Crystal  Space group  Case  Functional  Remark  Result
zinc-blende ZnO  -  (110) surface, 6.5 Å slab  DFT-PBE  -  surface energy γ 0.87 J/m^2
GaAlAs$_2$ (gallium aluminum arsenide)  Cm  -  DFT (LDA)  -  computed band gap E$_g$ 0.81 eV
HfCoNiSi$_2$ (hafnium cobalt nickel silicide)  I$\bar{4}$m2  -  DFT-r2SCAN  -  mean density of states in a window of roughly ±0.4 eV centred on E$_F$ 0.411 states/eV per atom; spin polarisation of the electronic states near the Fermi level 4.46 %; maximum local spin moment 0.839 μ_B
rutile GeO$_2$  -  (100) surface, 4.4 Å slab  DFT-PBEsol  -  ionization potential 8.60 eV
TaYBr$_7$Cl  P1  -  PET-OMat-S+D3(BJ) (machine-learned potential)  -  G$_H$ 5.02 GPa; Hill-averaged Young's modulus 13.11 GPa; maximum zone-centre vibrational frequency of the computational cell 293.2 cm⁻¹; formation energy referenced to the P2 phases of YTaCl$_8$ and YTaBr$_8$ -0.055 meV/atom; ν (Hill average) 0.305
zinc-blende SiGe  -  (110) surface, slab thickness 6.0 Å, H-passivated  DFT-PBE  -  ionization potential 4.75 eV
ZrSi$_4$GeN$_8$  I$\bar{4}$  -  DFT-PBE  -  average volume per atom 11.0 Å^3/atom
ilmenite-type NbLiO$_3$  R$\bar{3}$  Pb-on-Li substitution, substitution level 1/8  DFT-PBE  -  a-axis length 5.315 Å; lattice constant c 14.97 Å; average distance from the dopant site to its 6 nearest neighbors 2.458 Å; change in average atomic volume 6.561 %
Al$_2$NP  C222  O-on-P substitution, biaxially strained by +0.8% in the ordered crystal's own (110) plane, 1 out of 8  DFT-r2SCAN  -  substitution energy E$_{sub}$ -3.38 eV
Y$_2$Sc$_2$Si$_3$ (yttrium scandium silicide)  P$\bar{6}$m2  neutral Y monovacancy (3-fold site), supercell size: 28 atoms, reference: pure elements  DFT (LDA)  doubtful: it includes the strain energy of another functional's geometry  formation enthalpy 3.83 eV
ScInSe$_3$ (scandium indium selenide)  P3m1  atomically thin sheet, number of layers: 1  rev-vdW-DF2  -  computed band gap E$_g$ 0.71 eV
RuIr$_2$NiSi$_8$ (ruthenium iridium nickel silicide)  Cmmm  Ga-on-Ir substitution, substitution level 1/4  DFT-r2SCAN  -  mean density of states in a window of roughly ±0.4 eV centred on E$_F$ 0.259 states/eV per atom